- regular zinc-oxygen bond near the interface of amorphous HfO2 on amorphous InGa3Zn2O8, 0.3 Å into the amorphous HfO2 from interface 1, total charge 0, reaction: Zn-O + H2O → Zn-OH + H-O: HISS (remark: one path at one site in one model; an end point may not be fully relaxed; not checked against measurements) IS energy referenced to the separated reactants, neutral site and gas-phase H2O -0.09 eV, relative energy of the transition state (zero: separated neutral site and H2O gas molecule) 1.11 eV
- polar Pca2_1 Hf0.5Zr0.5O2(001) slab between the (110) faces of two molybdenum electrodes shorted together, 8 cation planes thick, ordered alloy, bcc Mo strained to fit the film, abrupt single-domain model, polarization counted from cubic fluorite, with 1/2 O removed for each outermost cation at its top interface, at the bottom electrode: r²SCAN+rVV10 (remark: this method missed its lab check; includes any change in the interface's bonding) switching-induced shift of the electron injection barrier (P away from minus toward the electrode) 0.13 eV, change in electron barrier height on polarisation reversal (away from the electrode minus towards it, rescaled to a thick film) 0.14 eV, effective screening length of the electrodes 0.012 Å
- the reaction cyclo[C(CH3)CH2CH2CHCH]* → MeCpH* + H* on Ru(0001), MeCpH: 1-methylcyclopentadiene: harmonic transition-state theory on r²SCAN+rVV10//rev-vdW-DF2 (remark: the same calculation in rev-vdW-DF2 missed its lab check on barriers) log10(k_f/s⁻¹) at 200 °C 10.2, log10(k_f/s⁻¹) at 300 °C 10.8, log10(k_f/s⁻¹) at 400 °C 11.2, log10 of the backward rate constant in site⁻¹ s⁻¹ at 300 °C and unit coverages 5.3
- interstitial H near the interface of amorphous SiO2 on amorphous InGaZnO4 (model 2), 5.0 Å into the amorphous SiO2 from interface 2, bonded to 1 O at charge +1, bonded to 1 Si at charge -1: DFT-HSE06 (remark: one site in one model) total spin magnetic moment (q = 0) 1 Bohr magnetons, closest-neighbor bond length of the H atom, to Si, charge state 0 1.453 Å, intrinsic atomic orbital (IAO) partial charge of H in charge state 0 -0.16 e, largest Hirshfeld atomic magnetic moment, on O, in charge state 0 0.80 Bohr magnetons
- O at the [1-10] Σ11 (113) symmetric tilt grain boundary in bcc Mo, 1 solute atom per 0.99 nm²: DFT-PBEsol (remark: only its sign in r2SCAN was checked against measurements) free-surface minus interface segregation energy per solute atom (Rice-Wang, negative = embrittling), with the solute at its as-cleaved surface site -1.46 eV
- Y/Ta co-doped tetragonal HfO2 (P42/nmc) with 6.25% Y and 6.25% Ta on the cation sites, fully relaxed, single Hf28Y2Ta2O64 SQS: DFT-HSE06 (remark: not checked against measurements; the tetragonal cell is distorted, and is tetragonal only on average) calculated band gap E_g (counting any defect levels) 5.5 eV
- Ru_5 cluster adsorbed on a freestanding MoS2 monolayer with a top-side S vacancy concentration of 1/16, best structure from the search, no reaction with the substrate: r²SCAN+rVV10 (remark: this method missed its lab check; each separated part has a vacancy of its own) E_b/n relative to isolated adatoms (positive = attractive) -0.42 eV, energy cost of dividing into two surface-bound clusters with 3 and 2 atoms 0.45 eV
- a-InGaZnO4 (cooling rate 270 K/ps), H atom (neighbours Zn at 1.83 Å (which has 5 O), Ga at 2.04 Å (4 O); nearest O at 2.30 and 2.33 Å) with the most spin in its sphere at interstitial H (charge 0; as H on metal; nearest metals Zn at 1.8 Å, Ga at 2.0 Å, Zn at 2.7 Å, In at 3.1 Å and Ga at 3.1 Å): LAK on r²SCAN geometries (remark: a learned potential made the glass; the structure isn't a minimum in HSE06; this form is never the stable one in HSE06) Fermi contact term of the ¹H hyperfine interaction 986 MHz, principal hyperfine parameter A_ii of ¹H (smallest in magnitude) 981 MHz, intermediate-magnitude principal value of the ¹H hyperfine tensor 986 MHz, ¹H HFCC (largest-magnitude principal component) 991 MHz
- gaseous BMe2(NEtMe), name: (ethylmethylamino)dimethylborane: B2GP-PLYP-D3(BJ)//ωB97X-D3(BJ) (remark: not checked against measurements) AIE 8.28 eV
- TiN [Fm-3m], interstitial H, most stable site, H next to 4 Ti and 4 N: DFT-r2SCAN q_Bader(H) -0.36 e, V_Bader(H) 2.9 Å3
- C2H6 on fully dehydroxylated α-quartz SiO2(0001), closed by siloxane bridges, molecular adsorption, coverage 0.70 nm⁻²: RPBE-D3//r²SCAN+rVV10 (remark: not checked against measurements) adsorption energy, defined as E(adsorbate/surface) − E(surface) − E(free adsorbate) -0.22 eV
- aqueous-phase Ge-O bond scission by H3PO4 in the SiGe oxide model cluster Ge(OH)3-OSi(OH)3, 3 additional explicit water molecules, 1 M etchant, associative pathway, not the lowest path found: PBE0-D3(BJ)/SMD//B3LYP-D4 (remark: this method missed its lab check) effective activation Gibbs energy at 25 °C (maximum rise above the lowest preceding minimum, reactants included) 41.4 kJ mol⁻¹
- Y5Ni2Bi [I4/mcm, no. 140], at the r2SCAN equilibrium geometry: r²SCAN with spin–orbit coupling Fermi velocity averaged over the Fermi surface 2.13 ×10⁵ m/s
- B3 AlSb, P atom occupying a Sb lattice site, 1 × 10²⁰ neutral defects per cubic centimeter: r²SCAN + T-matrix and Boltzmann transport (remark: this method missed its lab check) lattice thermal conductivity at 300 K with a boundary scattering length of 20 nm 4.60 W m⁻¹ K⁻¹, lattice thermal conductivity at 300 K with a boundary scattering length of 100 nm 9.76 W m⁻¹ K⁻¹, lattice thermal conductivity at 300 K with a boundary scattering length of 1000 nm 19.2 W m⁻¹ K⁻¹
- Si substituting for Co at the coincidence interface of B20 CoSi(001) with Ru(0001), one antisite atom per 0.96 nm², matched at 5:15 surface cells, rotated by 11.6°, Ru strained by 2.5% and -1.4%: RPBE (remark: the same calculation in r2SCAN missed its lab check; an idealized interface, with no sites tried inside the Ru; the interface was relaxed in a higher electronic state; the host has moments that may be an artifact; the conductor would break within itself first) change in work of separation per antisite atom (Rice–Wang), antisite on the Ru fracture surface, negative for embrittlement -0.52 eV
- Hf on Ga's site with added H near the interface of amorphous Al2O3 on amorphous InGa3Zn2O8, 2.2 Å into the amorphous InGa3Zn2O8 from interface 1: DFT-HSE06 (remark: one site in one model; not checked against measurements) energy change on passivation, atoms exchanged with H2 molecules, Fermi level at midgap of amorphous InGa3Zn2O8 (negative if exothermic) -1.76 eV